Relaxed structures from a DFT study of Ru(cod)(CO)3 adsorbed on Ru(0001) precovered with 7.5 O per nm²

They can include metastable forms and reference structures, such as a clean host or a free molecule. Learned potentials proposed many of the starting structures, and made any amorphous part.

A slab (C11H12O15Ru101), relaxed in rev-vdW-DF2 with the first 50 atoms held:
139
Lattice="13.5531 0 0 -6.7765 11.7373 0 0 0 27.5" pbc="T T F"
Ru 0 1.565 6
Ru 2.711 1.565 6
Ru 5.421 1.565 6
Ru 8.132 1.565 6
Ru 10.842 1.565 6
Ru -1.355 3.912 6
Ru 1.355 3.912 6
Ru 4.066 3.912 6
Ru 6.777 3.912 6
Ru 9.487 3.912 6
Ru -2.711 6.26 6
Ru 0 6.26 6
Ru 2.711 6.26 6
Ru 5.421 6.26 6
Ru 8.132 6.26 6
Ru -4.066 8.607 6
Ru -1.355 8.607 6
Ru 1.355 8.607 6
Ru 4.066 8.607 6
Ru 6.776 8.607 6
Ru -5.421 10.955 6
Ru -2.711 10.955 6
Ru 0 10.955 6
Ru 2.711 10.955 6
Ru 5.421 10.955 6
Ru 1.355 0.782 8.138
Ru 4.066 0.782 8.138
Ru 6.777 0.782 8.138
Ru 9.487 0.782 8.138
Ru 12.198 0.782 8.138
Ru 0 3.13 8.138
Ru 2.711 3.13 8.138
Ru 5.421 3.13 8.138
Ru 8.132 3.13 8.138
Ru 10.843 3.13 8.138
Ru -1.355 5.477 8.138
Ru 1.355 5.477 8.138
Ru 4.066 5.477 8.138
Ru 6.777 5.477 8.138
Ru 9.487 5.477 8.138
Ru -2.711 7.825 8.138
Ru 0 7.825 8.138
Ru 2.711 7.825 8.138
Ru 5.421 7.825 8.138
Ru 8.132 7.825 8.138
Ru -4.066 10.172 8.138
Ru -1.355 10.172 8.138
Ru 1.355 10.172 8.138
Ru 4.066 10.172 8.138
Ru 6.777 10.172 8.138
Ru 5.421 1.57 10.244
Ru 6.774 3.92 10.247
Ru -1.347 8.591 10.247
Ru 2.719 10.947 10.235
Ru 2.7 1.543 10.271
Ru 0.008 1.571 10.263
Ru 8.111 1.571 10.314
Ru 10.861 1.574 10.312
Ru -1.343 3.91 10.254
Ru 1.342 3.926 10.297
Ru 4.075 3.919 10.268
Ru 9.482 3.905 10.256
Ru -2.719 6.259 10.326
Ru 0.028 6.26 10.276
Ru 2.721 6.251 10.252
Ru 5.422 6.26 10.269
Ru 8.129 6.252 10.259
Ru -4.064 8.603 10.253
Ru 1.366 8.602 10.296
Ru 4.066 8.616 10.293
Ru 6.782 8.604 10.316
Ru -2.706 10.938 10.316
Ru 5.422 10.947 10.266
Ru -5.415 10.957 10.258
Ru 0.002 10.953 10.255
Ru 2.715 3.104 12.316
Ru 5.414 7.807 12.341
Ru 1.416 0.798 12.449
Ru 4.017 0.759 12.365
Ru 6.753 0.777 12.408
Ru 12.201 0.804 12.447
Ru 9.487 0.86 12.372
Ru 0.035 3.13 12.409
Ru 10.785 3.103 12.415
Ru 5.424 3.163 12.374
Ru -1.351 5.503 12.371
Ru 4.046 5.471 12.416
Ru 6.714 5.494 12.443
Ru -2.67 7.794 12.425
Ru -0.012 7.797 12.365
Ru 8.096 7.812 12.418
Ru -1.355 10.145 12.437
Ru -4.051 10.206 12.422
Ru 1.373 10.209 12.398
Ru 4.073 10.172 12.417
Ru 8.153 3.082 12.465
Ru 1.353 5.531 12.511
Ru 9.486 5.49 12.471
Ru 2.709 7.862 12.496
Ru 6.773 10.123 12.457
O 5.305 1.564 13.603
O -1.365 3.946 13.578
O -4.057 8.6 13.623
O 2.726 11.094 13.611
O 0.06 1.609 13.677
O 6.731 3.901 13.671
O 9.498 3.885 13.706
O 8.063 6.292 13.684
O -1.286 8.53 13.688
O 5.41 10.911 13.668
O -5.381 10.954 13.682
O 0.005 10.958 13.659
C 3.23 4.457 14.094
C 2.43 8.471 14.291
O 3.073 3.287 14.458
C 0.802 5.87 14.495
H 5.555 5.606 14.879
Ru 2.797 6.171 14.851
O -0.208 5.851 15.11
H 4.938 7.845 15.312
O 2.224 9.04 15.293
C 4.931 5.775 15.76
C 4.573 7.091 16.023
H 5.009 3.695 16.135
H 1.569 4.404 16.544
C 4.873 4.62 16.715
C 2.358 5.121 16.785
H 0.916 6.703 16.805
C 1.976 6.471 16.929
H 5.749 4.679 17.389
C 4.224 7.59 17.411
C 3.563 4.546 17.516
H 4.54 8.639 17.492
H 2.249 8.456 17.631
H 3.359 3.495 17.765
C 2.727 7.478 17.761
H 4.832 7.024 18.136
H 3.671 5.077 18.476
H 2.606 7.215 18.829

A slab (C11H12O15Ru101), relaxed in rev-vdW-DF2 with the first 50 atoms held:
139
Lattice="13.5531 0 0 -6.7765 11.7373 0 0 0 27.5" pbc="T T F"
Ru 0 1.565 6
Ru 2.711 1.565 6
Ru 5.421 1.565 6
Ru 8.132 1.565 6
Ru 10.842 1.565 6
Ru -1.355 3.912 6
Ru 1.355 3.912 6
Ru 4.066 3.912 6
Ru 6.777 3.912 6
Ru 9.487 3.912 6
Ru -2.711 6.26 6
Ru 0 6.26 6
Ru 2.711 6.26 6
Ru 5.421 6.26 6
Ru 8.132 6.26 6
Ru -4.066 8.607 6
Ru -1.355 8.607 6
Ru 1.355 8.607 6
Ru 4.066 8.607 6
Ru 6.776 8.607 6
Ru -5.421 10.955 6
Ru -2.711 10.955 6
Ru 0 10.955 6
Ru 2.711 10.955 6
Ru 5.421 10.955 6
Ru 1.355 0.782 8.138
Ru 4.066 0.782 8.138
Ru 6.777 0.782 8.138
Ru 9.487 0.782 8.138
Ru 12.198 0.782 8.138
Ru 0 3.13 8.138
Ru 2.711 3.13 8.138
Ru 5.421 3.13 8.138
Ru 8.132 3.13 8.138
Ru 10.843 3.13 8.138
Ru -1.355 5.477 8.138
Ru 1.355 5.477 8.138
Ru 4.066 5.477 8.138
Ru 6.777 5.477 8.138
Ru 9.487 5.477 8.138
Ru -2.711 7.825 8.138
Ru 0 7.825 8.138
Ru 2.711 7.825 8.138
Ru 5.421 7.825 8.138
Ru 8.132 7.825 8.138
Ru -4.066 10.172 8.138
Ru -1.355 10.172 8.138
Ru 1.355 10.172 8.138
Ru 4.066 10.172 8.138
Ru 6.777 10.172 8.138
Ru 0.003 1.539 10.241
Ru 4.064 3.914 10.241
Ru -2.713 6.266 10.244
Ru 2.727 6.257 10.238
Ru 2.71 1.554 10.273
Ru 5.427 1.555 10.286
Ru 8.131 1.566 10.271
Ru 10.86 1.565 10.259
Ru -1.355 3.914 10.309
Ru 1.367 3.917 10.255
Ru 6.791 3.904 10.277
Ru 9.493 3.92 10.257
Ru 0.016 6.243 10.278
Ru 5.409 6.279 10.273
Ru 8.14 6.271 10.324
Ru -4.071 8.6 10.259
Ru -1.378 8.61 10.316
Ru 1.358 8.613 10.258
Ru 4.082 8.588 10.255
Ru 6.758 8.593 10.264
Ru -5.407 10.959 10.32
Ru -2.703 10.961 10.266
Ru 0.005 10.957 10.254
Ru 2.707 10.96 10.269
Ru 5.427 10.968 10.285
Ru 5.428 3.161 12.345
Ru -0.008 7.867 12.348
Ru 1.36 10.162 12.34
Ru 4.031 10.207 12.323
Ru 9.508 0.754 12.421
Ru 12.219 0.755 12.421
Ru 0.006 3.241 12.433
Ru 2.743 3.181 12.371
Ru 8.116 3.167 12.435
Ru -1.27 5.445 12.445
Ru 4.08 5.394 12.371
Ru 6.781 5.447 12.351
Ru 9.482 5.474 12.424
Ru -2.703 7.816 12.41
Ru 8.108 7.828 12.434
Ru 2.675 7.866 12.393
Ru -1.351 10.135 12.445
Ru -4.043 10.187 12.435
Ru 6.776 10.209 12.382
Ru 1.332 0.758 12.452
Ru 4.043 0.789 12.493
Ru 6.805 0.781 12.494
Ru 10.838 3.135 12.45
Ru 1.346 5.45 12.538
Ru 5.374 7.803 12.587
O -0.006 1.601 13.634
O 2.658 1.684 13.649
O -2.646 6.251 13.636
O 10.874 1.503 13.654
O 8.173 1.579 13.661
O 5.421 1.709 13.658
O 9.448 3.958 13.686
O -4.069 8.588 13.658
O 6.79 8.72 13.686
O 0.091 10.817 13.676
O -2.704 10.913 13.712
O -0.01 4.67 13.84
C 1.467 7.033 13.929
C 5.283 5.976 14.018
C 3.931 8.672 13.964
O 3.98 9.822 14.45
O 6.325 5.493 14.495
O 0.518 7.531 14.543
Ru 3.572 6.812 14.676
H 1.914 4.588 15.244
H 4.234 4.205 15.447
C 2.45 5.211 15.967
C 3.82 4.983 16.094
H 5.09 8.57 16.151
H 2.722 8.871 16.248
H 0.618 6.129 16.512
C 4.498 7.709 16.479
C 3.097 7.896 16.572
H 6.282 6.602 16.79
C 1.579 5.888 16.987
C 4.632 5.314 17.331
C 5.295 6.698 17.265
H 5.41 4.546 17.447
C 2.206 7.166 17.564
H 1.347 5.159 17.788
H 1.402 7.847 17.877
H 3.98 5.233 18.214
H 5.482 7.095 18.282
H 2.789 6.942 18.471

A slab (C11H12O15Ru101), relaxed in rev-vdW-DF2 with the first 50 atoms held:
139
Lattice="13.5531 0 0 -6.7765 11.7373 0 0 0 27.5" pbc="T T F"
Ru 0 1.565 6
Ru 2.711 1.565 6
Ru 5.421 1.565 6
Ru 8.132 1.565 6
Ru 10.842 1.565 6
Ru -1.355 3.912 6
Ru 1.355 3.912 6
Ru 4.066 3.912 6
Ru 6.777 3.912 6
Ru 9.487 3.912 6
Ru -2.711 6.26 6
Ru 0 6.26 6
Ru 2.711 6.26 6
Ru 5.421 6.26 6
Ru 8.132 6.26 6
Ru -4.066 8.607 6
Ru -1.355 8.607 6
Ru 1.355 8.607 6
Ru 4.066 8.607 6
Ru 6.776 8.607 6
Ru -5.421 10.955 6
Ru -2.711 10.955 6
Ru 0 10.955 6
Ru 2.711 10.955 6
Ru 5.421 10.955 6
Ru 1.355 0.782 8.138
Ru 4.066 0.782 8.138
Ru 6.777 0.782 8.138
Ru 9.487 0.782 8.138
Ru 12.198 0.782 8.138
Ru 0 3.13 8.138
Ru 2.711 3.13 8.138
Ru 5.421 3.13 8.138
Ru 8.132 3.13 8.138
Ru 10.843 3.13 8.138
Ru -1.355 5.477 8.138
Ru 1.355 5.477 8.138
Ru 4.066 5.477 8.138
Ru 6.777 5.477 8.138
Ru 9.487 5.477 8.138
Ru -2.711 7.825 8.138
Ru 0 7.825 8.138
Ru 2.711 7.825 8.138
Ru 5.421 7.825 8.138
Ru 8.132 7.825 8.138
Ru -4.066 10.172 8.138
Ru -1.355 10.172 8.138
Ru 1.355 10.172 8.138
Ru 4.066 10.172 8.138
Ru 6.777 10.172 8.138
Ru 2.713 1.562 10.239
Ru 8.144 1.567 10.242
Ru 4.066 3.913 10.25
Ru 5.435 10.96 10.244
Ru 0.001 1.572 10.258
Ru 5.412 1.568 10.317
Ru 10.839 1.565 10.29
Ru -1.354 3.906 10.261
Ru 1.355 3.906 10.274
Ru 6.783 3.913 10.254
Ru 9.485 3.904 10.28
Ru -2.692 6.26 10.31
Ru -0.015 6.263 10.305
Ru 2.729 6.263 10.284
Ru 5.415 6.258 10.259
Ru 8.129 6.274 10.314
Ru -4.053 8.603 10.262
Ru -1.348 8.595 10.252
Ru 1.35 8.597 10.253
Ru 4.077 8.614 10.318
Ru 6.783 8.607 10.252
Ru -5.416 10.941 10.326
Ru 0.015 10.94 10.316
Ru -2.701 10.961 10.256
Ru 2.716 10.957 10.262
Ru 1.383 5.468 12.339
Ru 1.338 0.794 12.358
Ru 4.105 0.759 12.435
Ru 6.735 0.757 12.388
Ru 9.473 0.816 12.413
Ru 12.234 0.826 12.35
Ru -0.006 3.122 12.42
Ru 2.704 3.126 12.378
Ru 5.403 3.12 12.429
Ru 8.129 3.115 12.389
Ru 10.834 3.121 12.428
Ru 4.031 5.53 12.445
Ru 6.796 5.5 12.436
Ru 9.455 5.469 12.362
Ru -2.712 7.801 12.43
Ru 0.011 7.81 12.404
Ru 2.749 7.793 12.378
Ru 5.383 7.819 12.428
Ru 8.162 7.817 12.416
Ru -1.323 10.244 12.442
Ru 1.37 10.152 12.419
Ru 4.096 10.192 12.427
Ru 6.792 10.223 12.421
Ru -1.355 5.497 12.525
Ru -4.081 10.176 12.473
O 2.638 1.546 13.629
O 8.065 1.544 13.649
O 4.005 3.929 13.643
O 6.818 3.916 13.637
O 1.433 8.513 13.646
O -1.314 8.637 13.612
O 6.774 8.624 13.625
O 2.72 10.975 13.647
O 5.405 6.29 13.69
O -4.064 8.543 13.694
O -2.695 10.987 13.707
O 5.467 11.068 13.665
C 10.279 4.113 14.208
C 0.542 4.156 14.17
O 1.412 4.949 14.503
O 9.406 4.899 14.54
C -1.445 5.891 14.483
Ru -1.355 3.721 14.706
H 11.064 1.182 14.776
H -0.13 1.26 14.962
O -1.542 6.702 15.328
C 11.471 1.718 15.638
C -0.697 1.743 15.764
H 9.495 2.181 16.247
H -0.185 5.378 16.609
C 10.468 1.983 16.724
H -2.546 5.187 16.733
C -0.586 4.376 16.773
H 1.394 3.616 16.88
C -1.979 4.265 16.867
H 0.967 1.328 17.028
C 0.048 1.932 17.067
H 10.331 1.055 17.313
C 0.415 3.399 17.332
C 10.855 3.165 17.623
H -0.56 1.522 17.888
H 9.945 3.587 18.074
H 0.534 3.583 18.417
H 11.486 2.826 18.46

A slab (C11H12O15Ru101), relaxed in rev-vdW-DF2 with the first 50 atoms held:
139
Lattice="13.5531 0 0 -6.7765 11.7373 0 0 0 27.5" pbc="T T F"
Ru 0 1.565 6
Ru 2.711 1.565 6
Ru 5.421 1.565 6
Ru 8.132 1.565 6
Ru 10.842 1.565 6
Ru -1.355 3.912 6
Ru 1.355 3.912 6
Ru 4.066 3.912 6
Ru 6.777 3.912 6
Ru 9.487 3.912 6
Ru -2.711 6.26 6
Ru 0 6.26 6
Ru 2.711 6.26 6
Ru 5.421 6.26 6
Ru 8.132 6.26 6
Ru -4.066 8.607 6
Ru -1.355 8.607 6
Ru 1.355 8.607 6
Ru 4.066 8.607 6
Ru 6.776 8.607 6
Ru -5.421 10.955 6
Ru -2.711 10.955 6
Ru 0 10.955 6
Ru 2.711 10.955 6
Ru 5.421 10.955 6
Ru 1.355 0.782 8.138
Ru 4.066 0.782 8.138
Ru 6.777 0.782 8.138
Ru 9.487 0.782 8.138
Ru 12.198 0.782 8.138
Ru 0 3.13 8.138
Ru 2.711 3.13 8.138
Ru 5.421 3.13 8.138
Ru 8.132 3.13 8.138
Ru 10.843 3.13 8.138
Ru -1.355 5.477 8.138
Ru 1.355 5.477 8.138
Ru 4.066 5.477 8.138
Ru 6.777 5.477 8.138
Ru 9.487 5.477 8.138
Ru -2.711 7.825 8.138
Ru 0 7.825 8.138
Ru 2.711 7.825 8.138
Ru 5.421 7.825 8.138
Ru 8.132 7.825 8.138
Ru -4.066 10.172 8.138
Ru -1.355 10.172 8.138
Ru 1.355 10.172 8.138
Ru 4.066 10.172 8.138
Ru 6.777 10.172 8.138
Ru 5.42 1.521 10.309
Ru -0.012 1.555 10.286
Ru 2.732 1.556 10.271
Ru 8.132 1.561 10.263
Ru 10.85 1.564 10.262
Ru -1.364 3.931 10.311
Ru 1.364 3.926 10.269
Ru 4.047 3.903 10.284
Ru 6.791 3.909 10.283
Ru 9.49 3.922 10.275
Ru 2.71 6.249 10.26
Ru 8.134 6.248 10.26
Ru -2.719 6.254 10.262
Ru 0.014 6.25 10.265
Ru 5.42 6.263 10.3
Ru -4.069 8.584 10.263
Ru -1.353 8.634 10.283
Ru 1.373 8.593 10.264
Ru 4.075 8.611 10.252
Ru 6.776 8.613 10.252
Ru -5.428 10.955 10.273
Ru -2.685 10.97 10.27
Ru -0.024 10.977 10.287
Ru 2.728 10.974 10.305
Ru 5.43 10.957 10.258
Ru 5.415 3.204 12.334
Ru 0.013 7.847 12.338
Ru -4.088 10.101 12.307
Ru 1.397 10.106 12.322
Ru 1.306 0.759 12.356
Ru 9.487 0.764 12.436
Ru 12.247 0.818 12.429
Ru -0.051 3.116 12.37
Ru 2.686 3.117 12.43
Ru 8.12 3.139 12.435
Ru 4.14 5.441 12.383
Ru 6.689 5.445 12.379
Ru -1.368 5.496 12.444
Ru 2.733 7.84 12.399
Ru 8.114 7.843 12.39
Ru -2.723 7.857 12.357
Ru 4.034 10.183 12.432
Ru 6.827 10.216 12.432
Ru 10.9 3.143 12.458
Ru 1.355 5.477 12.473
Ru 9.485 5.477 12.472
Ru 5.419 7.821 12.456
Ru -1.335 10.082 12.537
Ru 4.053 0.77 12.637
Ru 6.766 0.775 12.569
O 1.265 3.85 13.647
O 2.834 6.231 13.619
O 8.005 6.24 13.607
O 5.449 10.996 13.646
O 2.529 1.544 13.687
O 8.165 1.579 13.701
O 10.9 1.56 13.67
O 9.503 3.901 13.669
O -2.704 6.386 13.665
O -0.013 6.377 13.65
O 4.016 8.635 13.681
O 6.838 8.65 13.659
C 5.371 1.702 14.021
C -2.856 10.781 13.969
C 0.11 10.467 14.075
O -3.89 10.227 14.42
O 5.357 2.877 14.45
O 1.168 9.935 14.453
Ru -1.262 11.602 14.885
H 8.106 0.176 15.82
H -2.284 9.258 15.915
H 6.836 2.106 15.965
C 7.209 0.087 16.438
H -3.528 11.23 16.406
C 6.429 1.244 16.496
C -1.768 10.037 16.488
H -0.028 8.825 16.552
C -2.508 11.185 16.796
H 4.713 2.341 17.089
C -0.518 9.577 17.189
C 5.385 1.585 17.526
H 1.492 10.304 17.494
C 0.473 10.716 17.475
C 4.567 0.367 17.962
H -0.796 9.048 18.121
H 3.613 0.701 18.395
H 5.873 2.075 18.391
H 0.296 11.152 18.47
H -1.69 11.542 18.752

A slab (C11H12O15Ru101), relaxed in rev-vdW-DF2 with the first 50 atoms held:
139
Lattice="13.5531 0 0 -6.7765 11.7373 0 0 0 27.5" pbc="T T F"
Ru 0 1.565 6
Ru 2.711 1.565 6
Ru 5.421 1.565 6
Ru 8.132 1.565 6
Ru 10.842 1.565 6
Ru -1.355 3.912 6
Ru 1.355 3.912 6
Ru 4.066 3.912 6
Ru 6.777 3.912 6
Ru 9.487 3.912 6
Ru -2.711 6.26 6
Ru 0 6.26 6
Ru 2.711 6.26 6
Ru 5.421 6.26 6
Ru 8.132 6.26 6
Ru -4.066 8.607 6
Ru -1.355 8.607 6
Ru 1.355 8.607 6
Ru 4.066 8.607 6
Ru 6.776 8.607 6
Ru -5.421 10.955 6
Ru -2.711 10.955 6
Ru 0 10.955 6
Ru 2.711 10.955 6
Ru 5.421 10.955 6
Ru 1.355 0.782 8.138
Ru 4.066 0.782 8.138
Ru 6.777 0.782 8.138
Ru 9.487 0.782 8.138
Ru 12.198 0.782 8.138
Ru 0 3.13 8.138
Ru 2.711 3.13 8.138
Ru 5.421 3.13 8.138
Ru 8.132 3.13 8.138
Ru 10.843 3.13 8.138
Ru -1.355 5.477 8.138
Ru 1.355 5.477 8.138
Ru 4.066 5.477 8.138
Ru 6.777 5.477 8.138
Ru 9.487 5.477 8.138
Ru -2.711 7.825 8.138
Ru 0 7.825 8.138
Ru 2.711 7.825 8.138
Ru 5.421 7.825 8.138
Ru 8.132 7.825 8.138
Ru -4.066 10.172 8.138
Ru -1.355 10.172 8.138
Ru 1.355 10.172 8.138
Ru 4.066 10.172 8.138
Ru 6.777 10.172 8.138
Ru 1.373 3.919 10.25
Ru 5.417 1.549 10.279
Ru 0.019 1.56 10.296
Ru 2.707 1.574 10.256
Ru 8.149 1.579 10.276
Ru 10.833 1.567 10.286
Ru -1.356 3.904 10.291
Ru 4.052 3.894 10.297
Ru 6.789 3.909 10.276
Ru 9.48 3.905 10.251
Ru 2.696 6.249 10.296
Ru 8.125 6.246 10.288
Ru -2.71 6.277 10.3
Ru 0.015 6.26 10.257
Ru 5.436 6.268 10.258
Ru -4.058 8.6 10.255
Ru -1.345 8.596 10.254
Ru 1.345 8.598 10.297
Ru 4.082 8.614 10.261
Ru 6.768 8.598 10.3
Ru -2.72 10.947 10.315
Ru 5.41 10.949 10.281
Ru -5.419 10.959 10.259
Ru -0.01 10.955 10.284
Ru 2.72 10.956 10.262
Ru 12.191 0.838 12.334
Ru 4.151 0.74 12.402
Ru 6.692 0.732 12.401
Ru 1.326 0.756 12.424
Ru 9.507 0.769 12.432
Ru -0.073 3.069 12.4
Ru 5.389 3.112 12.363
Ru 10.941 3.114 12.403
Ru 2.753 3.158 12.441
Ru 4.02 5.445 12.376
Ru -1.378 5.482 12.371
Ru 6.768 5.518 12.446
Ru 9.526 5.489 12.374
Ru -2.76 7.805 12.428
Ru 0.06 7.837 12.439
Ru 2.662 7.794 12.376
Ru 8.114 7.764 12.385
Ru -4.101 10.147 12.442
Ru 1.315 10.144 12.366
Ru 4.108 10.186 12.438
Ru 6.714 10.169 12.38
Ru -1.346 10.261 12.394
Ru 8.143 3.131 12.475
Ru 1.396 5.495 12.463
Ru 5.466 7.839 12.451
O 2.809 1.527 13.608
O 8.066 1.481 13.621
O 1.276 3.845 13.624
O 6.688 3.909 13.629
O 9.653 3.972 13.639
O 4.03 8.578 13.623
O -1.34 8.701 13.599
O 2.671 10.903 13.627
O -0.062 6.231 13.653
O 5.338 6.238 13.656
O -4.144 8.525 13.677
O -5.541 10.923 13.658
H 3.166 6.91 15.154
H 2.142 9.046 15.237
H 2.049 4.936 15.758
C 2.386 7.042 15.91
H -0.339 8.43 15.887
C 1.798 8.312 15.972
O 4.771 10.482 16.013
H 0.64 5.849 16.247
C 1.726 5.765 16.404
C 0.474 8.648 16.61
C 4.228 9.645 16.59
H 0.447 9.737 16.774
O 5.679 6.157 17.256
C 4.827 6.921 17.376
Ru 3.426 8.226 17.597
H -0.221 6.941 17.773
H 2.948 4.775 17.893
C 2.048 5.408 17.868
C 0.232 7.929 17.943
H 1.234 4.792 18.297
H -0.5 8.502 18.531
C 2.293 6.605 18.758
C 1.494 7.759 18.776
C 4.036 9.071 19.184
H 2.883 6.398 19.656
H 1.546 8.376 19.677
O 4.394 9.541 20.177

A slab (C11H12O15Ru101), relaxed in rev-vdW-DF2 with the first 50 atoms held:
139
Lattice="13.5531 0 0 -6.7765 11.7373 0 0 0 27.5" pbc="T T F"
Ru 0 1.565 6
Ru 2.711 1.565 6
Ru 5.421 1.565 6
Ru 8.132 1.565 6
Ru 10.842 1.565 6
Ru -1.355 3.912 6
Ru 1.355 3.912 6
Ru 4.066 3.912 6
Ru 6.777 3.912 6
Ru 9.487 3.912 6
Ru -2.711 6.26 6
Ru 0 6.26 6
Ru 2.711 6.26 6
Ru 5.421 6.26 6
Ru 8.132 6.26 6
Ru -4.066 8.607 6
Ru -1.355 8.607 6
Ru 1.355 8.607 6
Ru 4.066 8.607 6
Ru 6.776 8.607 6
Ru -5.421 10.955 6
Ru -2.711 10.955 6
Ru 0 10.955 6
Ru 2.711 10.955 6
Ru 5.421 10.955 6
Ru 1.355 0.782 8.138
Ru 4.066 0.782 8.138
Ru 6.777 0.782 8.138
Ru 9.487 0.782 8.138
Ru 12.198 0.782 8.138
Ru 0 3.13 8.138
Ru 2.711 3.13 8.138
Ru 5.421 3.13 8.138
Ru 8.132 3.13 8.138
Ru 10.843 3.13 8.138
Ru -1.355 5.477 8.138
Ru 1.355 5.477 8.138
Ru 4.066 5.477 8.138
Ru 6.777 5.477 8.138
Ru 9.487 5.477 8.138
Ru -2.711 7.825 8.138
Ru 0 7.825 8.138
Ru 2.711 7.825 8.138
Ru 5.421 7.825 8.138
Ru 8.132 7.825 8.138
Ru -4.066 10.172 8.138
Ru -1.355 10.172 8.138
Ru 1.355 10.172 8.138
Ru 4.066 10.172 8.138
Ru 6.777 10.172 8.138
Ru 2.705 6.258 10.238
Ru 8.165 6.259 10.238
Ru 6.787 8.614 10.238
Ru 2.712 10.945 10.235
Ru 0.017 10.953 10.242
Ru 2.699 1.543 10.272
Ru 8.135 1.546 10.326
Ru 0.018 1.559 10.258
Ru 5.435 1.558 10.262
Ru 10.852 1.557 10.254
Ru -1.365 3.91 10.29
Ru 1.351 3.92 10.256
Ru 4.082 3.916 10.262
Ru 6.78 3.916 10.272
Ru 9.485 3.925 10.263
Ru -2.716 6.236 10.256
Ru 0.004 6.24 10.273
Ru 5.415 6.255 10.283
Ru -4.069 8.598 10.307
Ru -1.365 8.607 10.281
Ru 1.375 8.631 10.298
Ru 4.068 8.6 10.253
Ru 5.436 10.943 10.338
Ru -5.427 10.976 10.26
Ru -2.701 10.97 10.308
Ru 2.706 3.174 12.348
Ru 0.025 7.812 12.326
Ru 4.081 0.827 12.436
Ru 6.789 0.804 12.437
Ru 9.49 0.761 12.425
Ru 12.207 0.774 12.435
Ru 8.111 3.094 12.385
Ru 10.835 3.118 12.415
Ru -0.022 3.206 12.372
Ru 5.459 3.169 12.372
Ru -1.291 5.439 12.374
Ru 1.371 5.428 12.359
Ru 4.033 5.403 12.422
Ru 8.104 7.797 12.434
Ru -2.697 7.918 12.436
Ru 5.434 7.859 12.392
Ru -1.424 10.109 12.435
Ru 1.349 10.187 12.404
Ru 6.791 10.158 12.448
Ru 1.364 0.775 12.482
Ru 6.737 5.447 12.488
Ru 9.48 5.48 12.488
Ru 2.666 7.753 12.483
Ru -3.968 10.125 12.463
Ru 4.04 10.161 12.455
O -0.02 1.679 13.637
O 2.74 1.68 13.645
O -2.548 6.29 13.618
O -0.052 10.907 13.637
O 10.851 1.553 13.662
O 5.466 1.667 13.667
O 9.434 3.832 13.651
O 8.116 6.265 13.703
O 6.779 8.597 13.698
O -5.372 10.895 13.673
O 2.686 10.958 13.7
C 4.052 8.557 13.753
O -2.689 9.38 13.844
C 5.364 5.51 13.934
C 1.448 7.353 14.206
H 0.962 4.495 14.476
O 0.333 7.806 14.478
Ru 2.975 6.471 14.997
O 4.031 8.373 14.984
H 3.154 3.784 15.061
O 5.227 5.689 15.127
C 1.374 4.898 15.419
C 2.642 4.431 15.783
H -0.465 5.907 15.755
C 0.32 5.419 16.353
H 1.931 8.252 16.744
H -0.169 4.555 16.84
C 2.084 7.183 16.919
C 3.408 6.769 17.143
H 4.178 7.545 17.134
C 3.062 4.258 17.235
H 3.7 3.364 17.301
C 0.867 6.411 17.396
H 4.898 5.34 17.616
H 0.075 7.126 17.655
H 2.165 4.045 17.836
C 3.822 5.473 17.79
H 1.129 5.882 18.326
H 3.69 5.547 18.886
